First-principles data

Co2Ni2Ga in I4/mmm was studied in r²SCAN, where its cell volume per atom equals 11.3 Å^3/atom.
Within LDA, LaCu4P2 in P4_2/mnm is found to have a bulk modulus K of 139 GPa.
the Cu2SiTeSe2 (13-3) surface in Cc was studied in r2SCAN+rVV10 (remark: may be polar), where its surface energy per unit area equals 0.53 J/m².
Er2O2(CN2) in P-3m1 was studied in r²SCAN, where its formation energy per atom equals -2.46 eV atom⁻¹.
Within band alignment (HSE06, as a correction to r2SCAN+rVV10), the As2OS2 (010) surface in P2_1/c (against: water) is found to have a HSE06 driving force for photocatalytic H₂ evolution at pH 7 of 0.87 eV, an E(O₂/H₂O) − E_V (HSE06, pH 7) of 1.16 eV and a limiting overpotential available for splitting neutral water on the most stable crystal face at the HSE06 level of 0.87 eV.
Within r²SCAN, Pa3Si5Se2 in I4/mmm is found to have a formation energy per atom of -0.78 eV atom⁻¹.
Within HSE06, Zn2PBr in I-42d is found to have a magnetization M of 0.00 μ_B/atom.
ordered W0.5Mo0.5 in Cmmm was studied in r²SCAN, where its crystallographic density D_x equals 14.72 g/cm3, its energy above the lowest-energy combination of other phases equals 7 meV per atom, its E_coh per atom equals 6.80 eV atom⁻¹ and its D(E_F) equals 0.46 per eV per atom.